Simulation summary

We ran r2SCAN meta-GGA on VNiSi (space group Pnma) (ε_[001] = -2.4%, uniaxial) and found that its density of states N(E) averaged over approximately E_F ± 0.4 eV is 0.728 states/eV per atom, its E(ε) − E(0) is 5.452 meV atom⁻¹ and its tension-positive uniaxial stress is -6.203 GPa.
When ordered Zr0.5Ti0.5GeO4 (space group I-4) ((001) in-plane biaxial strain of +2.4%, no out-of-plane cell relaxation) is calculated with DD-r2SCANH, the calculated E_gap is 4.46 eV.
We ran r2SCAN meta-GGA on TiMo6 (space group Fmmm) and found that its theoretical density is 9.437 g cm⁻³, its average distance from each atom to its closest neighbor is 2.714 Å, its a-axis lattice constant is 3.150 Å, its unit cell dimension b is 4.483 Å, its unit-cell parameter c is 31.08 Å and its ⟨d_NN⟩ (Ti site, 8-fold coordination) is 2.738 Å.
When Au4Pd4Ge (space group I4/mmm) is calculated with OFR2, the density of states N(E) averaged over approximately E_F ± 0.2 eV is 0.399 states/eV per atom.